According to r2SCAN meta-GGA, SmAgAs2 [P4/nmm, tetragonal] (remark: 4f levels left out) has a calculated band-gap energy of 0.00 eV.
According to r2SCAN meta-GGA, hexagonal lithium strontium orthophosphate has a calculated band-gap energy of 5.01 eV.
According to r2SCAN+U, BiCoF6 [P2/c, monoclinic] has a calculated band-gap energy of 1.90 eV.
According to HSE06 hybrid DFT, NaCrVO6 [C2] has a calculated band-gap energy of 3.53 eV.
At the DD-r2SCANH with spin-orbit coupling level, La2PoI4 [C2/m, monoclinic] shows a calculated band-gap energy of 1.86 eV.
According to r2SCANh, Li5GaO4 (pentalithium gallate) [P-42m, tetragonal] has a calculated band-gap energy of 5.57 eV.
At the r2SCAN0 level, CsKCa2F6 [Cmmm, orthorhombic] shows a calculated band-gap energy of 10.11 eV.
According to HSE06 hybrid DFT, 1T'-molybdenum(IV) telluride has a calculated band-gap energy of 0.00 eV. Experimentally, MoTe2 (1T', P21/m) has an optical gap of 0.06 eV (monolayer, mechanically exfoliated, approximate, FTIR absorption).
At the HSE06 hybrid DFT level, Ge3N4 (trigermanium tetranitride) [P-43m, cubic] shows a calculated band-gap energy of 3.16 eV.
According to HSE06 hybrid DFT, Be3OF4 [Amm2, orthorhombic] has a calculated band-gap energy of 10.40 eV.
At the r2SCANh level, BaZn(CO3)2 [R-3c, rhombohedral] shows a calculated band-gap energy of 5.60 eV.
At the DD-r2SCANH with spin-orbit coupling level, Cs2ThCl6 [P-3m1] shows a calculated band-gap energy of 8.12 eV.